Calculated properties

formula; functional; segregation energy relative to the bulk [eV]; electron barrier height shift [eV]; volume increase due to the dopant [Å³]
P replacing Si in the amorphous layer at the Ni0.50Si0.50/Si interface (site 4, 6-fold Ni coordination, sample 2); r2SCAN (VASP, relaxed); -0.349; -0.0425; 0.918